Simulation summary

| formula | symmetry | method | result | experiment |
|---|---|---|---|---|
| Ca4CoO5 | No. 11 | r2SCAN | density 3.79 g/cm³; energy above competing phases 54 meV/atom; cohesive energy 5.49 eV/atom | - |
| Ba2PbUO6 | No. 225 | r2SCAN | density 7.53 g/cm³; energy above competing phases 115 meV/atom; cohesive energy 5.77 eV/atom | - |
| K2SrSn4 | No. 11 | r2SCAN | density 4.00 g/cm³; cohesive energy 2.82 eV/atom | - |
| LiBaSrAlO4 | No. 36 | PBE | density 4.59 g/cm³; energy above competing phases 41 meV/atom; cohesive energy 5.27 eV/atom | - |
| LiFe2F5 | Cmcm | r2SCAN+U | density 3.46 g/cm³; energy above competing phases 65 meV/atom | - |
| CoMnS2 | R3m | r2SCAN | density 3.77 g/cm³; energy above competing phases 37 meV/atom; cohesive energy 4.24 eV/atom | - |
| simple hexagonal Ge | - | r2SCAN | density 6.46 g/cm³; energy above competing phases 387 meV/atom; cohesive energy 3.49 eV/atom; states at Fermi level 0.39 per eV per atom | Ge (Fd-3m): cohesive energy = 372 kJ/mol (0 K); Ge (cubic, Fd-3m): density = 5.323 g/cm³ (298 K) |
| Co2TaSi | Fm-3m | r2SCAN | density 10.85 g/cm³; energy above competing phases 158 meV/atom; cohesive energy 5.87 eV/atom; states at Fermi level 0.26 per eV per atom | - |
| PbMoSe3 | No. 28 | r2SCAN+rVV10 | density 7.43 g/cm³; energy above competing phases 44 meV/atom; cohesive energy 4.12 eV/atom | - |
| Zr3N3ICl3 | C2/m | r2SCAN+rVV10 | density 4.08 g/cm³; energy above competing phases 34 meV/atom; cohesive energy 5.71 eV/atom | - |
| BaAg2ZrS4 | I222 | r2SCAN | density 4.69 g/cm³; energy above competing phases 54 meV/atom; cohesive energy 4.48 eV/atom | - |
| Ra3Sm4O9 | P-6 | r2SCAN | density 7.71 g/cm³; energy above competing phases 114 meV/atom | - |
| V2B4O7(BO3) | No. 150 | PBE | density 3.29 g/cm³; energy above competing phases 63 meV/atom; cohesive energy 6.56 eV/atom; states at Fermi level 0.10 per eV per atom | - |
| Cs4Fe2O3S2 | P-3m1 | r2SCAN+rVV10 | density 4.30 g/cm³; cohesive energy 4.08 eV/atom | - |
| NaReO3 | No. 14 | r2SCAN | density 7.81 g/cm³; energy above competing phases 51 meV/atom; cohesive energy 5.25 eV/atom; states at Fermi level 0.28 per eV per atom | - |
| Al2CrO4 | Imma | r2SCAN | density 4.15 g/cm³; cohesive energy 5.91 eV/atom | - |
| nickeline (NiAs) | No. 194 | r2SCAN | density 7.87 g/cm³; cohesive energy 4.05 eV/atom; states at Fermi level 0.46 per eV per atom | density = 7.8 g/cm³ (nickeline, printed as specific gravity) |
| Ga4B9N9Se4 | No. 156 | r2SCAN+rVV10 | density 3.74 g/cm³; energy above competing phases 5 meV/atom | - |
| Be2Ti2N3 | No. 166 | r2SCAN | density 4.50 g/cm³; cohesive energy 5.92 eV/atom; states at Fermi level 0.203 per eV per atom | - |
| TiW3 | Fm-3m | PBE | density 15.56 g/cm³; energy above competing phases 8 meV/atom; cohesive energy 7.68 eV/atom; states at Fermi level 0.83 per eV per atom | - |
| AuRh(CN)2 | Cmmm | r2SCAN | density 7.20 g/cm³; energy above competing phases 538 meV/atom; cohesive energy 5.08 eV/atom; states at Fermi level 0.28 per eV per atom | - |
| beta-GaO(OH) | - | r2SCAN | density 5.41 g/cm³; energy above competing phases 14 meV/atom; cohesive energy 4.42 eV/atom | GaO(OH) (orthorhombic, Pnma): density = 5.23 g/cm³ (298 K) |
| NaCrCl3 | No. 9 | r2SCAN+rVV10 | density 2.73 g/cm³; energy above competing phases 30 meV/atom; cohesive energy 3.46 eV/atom | - |
| CsHClF | No. 46 | r2SCAN | density 3.36 g/cm³; cohesive energy 3.27 eV/atom | - |